DFT results

According to rMS-RPBEl, orthorhombic TaIr2Co (#40) has a volume of 13.8 Å^3/atom.
At the DFT-r2SCAN level, orthorhombic Sc4MnRu (#59) shows a volume of 20.1 Å^3/atom.
At the r2SCAN+rVV10 level, CH8N4O4Te (P-1) shows a volume of 9.1 Å^3/atom.
At the MS-B86bl level, Mg3Sc4Al (P4/mmm) shows a volume of 22.7 Å^3/atom.
At the DFT-HSE06 level, monoclinic Zr5NbC5 (#12) (ε_[001] = +1.5%, uniaxial) shows a volume of 13.7 Å^3/atom.
At the GAM level, monoclinic HfAu4Zn (#12) shows a volume of 18.4 Å^3/atom.
At the r2SCAN+D3(BJ) level, triclinic BiSb3P4Se4 (#1) shows a volume of 28.3 Å^3/atom.
At the DFT-r2SCAN level, monoclinic Ba2OHI (#12) shows a volume of 28.8 Å^3/atom.